LDA predicts that the Ga$_2$In$_3$P$_2$As$_3$ (010) surface (Cm) (4.1 Å film) (remark: doubtful: it includes the strain energy of another functional's geometry) has a surface energy of 0.64 J/m². PBEsol predicts that Ag$_2$BeSiTe$_2$Se$_2$ (C2) has an onset of strong absorption (10 per μm) of 1.924 eV, a reflectance at 589 nm of 37.56 %, a refractive index at 589 nm of 3.891, an extinction coefficient at 589 nm of 1.003, a refractive index at 193 nm of 1.717 and an extinction coefficient at 193 nm of 2.019. SevenNet-0 (machine-learned potential) predicts that the (110) facet of Ti$_4$MnCo$_5$ intermetallic (P4/mmm) (4.2 Å film) has a surface energy of 1.54 J/m². r²SCAN predicts that a neutral Sn antisite on the Hf site in hafnium tin oxide HfSnO$_4$ (P$\bar{4}$2$_1$m) (24-atom cell) has a mean outward shift of the defect site's first shell of neighbours of -0.013 Å and a largest shift of a host atom of 0.022 Å. HSE06 gives a Mn atom occupying a Ti lattice site in Nb$_2$Ti$_2$C$_3$N (R$\bar{3}$m) (1 in 8) a density of states within about 0.4 eV of the Fermi level of 0.237 states/eV per atom. r²SCAN gives HfNbTi2O8 (Pmm2) a density of states within about 0.4 eV of the Fermi level of 0.425 states/eV per atom. r²SCAN predicts that a neutral Pd antisite on the Mg site in MgFe$_2$Pd$_9$ intermetallic (P4/mmm) (48-atom cell, from the pure elements) has a formation energy of 1.64 eV. r²SCAN gives a neutral Ga antisite on the La site in SrLaGa$_2$ intermetallic (P$\bar{1}$) (32-atom cell) a density of states within about 0.4 eV of the Fermi level of 0.629 states/eV per atom. SevenNet-l3i5 (machine-learned potential) predicts that a neutral S antisite on the Pb site (next to 5 S and 1 Se) in Pb$_4$S$_3$Se (Fmm2) (32-atom cell, from the pure elements) has a formation energy of 2.48 eV. r²SCAN+rVV10 predicts that a Sb atom occupying a Te lattice site (site 3 of 4) in Zn$_2$SeTe (P3m1) (1 in 12) has a substitution energy of 1.52 eV. r²SCAN predicts that Nb substituting for Ta (15-fold site) in Ta7Ni6 (R-3m) (1 in 28) has a lattice constant a of 4.895 Å, a lattice constant c of 26.79 Å, a mean distance from the doped site to its 15 nearest neighbours of 2.921 Å and a change in volume per atom of 0.031 %. MS1 gives the (100) surface of CuZn3Ga (Cmcm) (8.6 Å film) (remark: doubtful) a density of states within about 0.2 eV of the Fermi level of 0.322 states/eV per atom.